- OH-terminated α-cristobalite SiO2(101) with 4.9 single Si-OH groups per nm², band of the antisymmetric N-C stretch of CH3 bonded to N (mixed with the rock of CH3 bonded to N; the 2nd highest in wavenumber of 3 such; one mode per cell) at the reacting site after the step Hf-O-H* + SiH(NMe2)3 → Hf-O-SiH(NMe2)2* + HNMe2 (earlier: HfCl4 binds at O-H and loses Cl as HCl, then H2O replaces the grafted group's Cl with OH, releasing HCl (three times)), supercell cross-section 1.6 nm²: DFT (PBEsol) (remark: not checked against measurements; the product may have lower forms) surface-normal component of the infrared intensity per cell 13 km/mol
- Si [P63/mmc], V on Si's site at the I3 (T2) stacking fault on (0001), charge +1: r2SCAN meta-GGA (remark: the charge may not stay on the guest; the cell has no gap, so the charge may not stay on the guest) magnetic moment of V at the site nearest the fault plane 1.23 μ_B, μ(V) far from the fault 1.32 μ_B